Simulation summary

SnLaO (100) (P4/nmm), 8.1 Å thick film by LDA => work function Φ 2.31 eV